Calculated properties

[a mean-field microkinetic model on rev-vdW-DF2 (worse than guessing on published processes)] thermal ALD cycle MoCl5 / purge / HCOOH / purge for Mo on Mo(110), doses: 10 Pa for 2 s then 100 Pa for 10 s, with 5 s purges (remark: this model missed its lab check; no growth of Mo, with solid MoCl2 favoured; that may be false, as this functional puts deposition too far uphill): net Mo growth per cycle (100 °C) = 0.00 atoms/nm², net Mo growth per cycle (200 °C) = 0.00 atoms/nm², net Mo growth per cycle (300 °C) = 0.00 atoms/nm², net Mo growth per cycle (400 °C) = 0.00 atoms/nm²
[r2SCAN meta-GGA] low-density non-crystalline InGaZnO4 (mass density 4.75 g/cm³), 12 O atoms (those within 4 Å of the defect) at an O vacancy holding one H (charge +1; as H on metal; the missing O was bonded to 1 In and 2 Ga; nearest metals In at 2.0 Å, Ga at 2.7 Å, Ga at 2.9 Å, Zn at 3.2 Å and Zn at 3.3 Å) (remark: not checked against measurements; a learned potential made the glass; includes a lasting rearrangement of the glass; without the cell's charged background, about 0.2 eV higher per unit of positive charge): mean initial-state O 1s binding-energy shift (relative to the same atoms without the defect) = 0.04 eV
[rev-vdW-DF2] surface-bound C2H5 on silicon-terminated NiSi2(111): net Bader charge on the adsorbate = -0.60 e, work function change on adsorption (one adsorbate per 1.15 nm²) = -0.21 eV, highest harmonic wavenumber of the adsorbate = 2993 cm-1
[HSE06 hybrid DFT] C-type Y2O3, O monovacancy, charge +1, spin 1/2, about C1 symmetry, nucleus: O with 4 Y at 2.21 to 2.37 Å, 2.21 Å from the atom with the most spin: net p spin on the atom (in its PAW sphere) = 0.014 electrons